DFT results

| formula | symmetry | case | functional | remark | density of states within about 0.2 eV of the Fermi energy [states/eV per atom] |
|---|---|---|---|---|---|
| Nb2Ni7 | No. 12 | (0 0 1) facet, 11.7 Å slab | r2SCAN+rVV10 | - | 0.869 |
| Hf2Cu2Ga | P4/mbm | (101) surface, 13.2 Å film | AM05 | - | 0.689 |
| Hf2MoZn2 | No. 65 | (1 0 0) facet, 3.6 Å slab | r2SCAN+SOC | - | 0.962 |
| AuAsTe | No. 12 | - | r2SCAN | - | 0.281 |
| SrZnSi | No. 194 | - | PBEsol | - | 0.243 |
| Y3Co | No. 62 | (0 0 1) facet, 9.3 Å slab | HSE06 | - | 0.879 |
| Ba2AuCu | Amm2 | (010) surface, 6.8 Å film | HSE03 | doubtful | 0.766 |
| Ca2MgNi2 | No. 71 | - | vdW-DF-cx | - | 0.491 |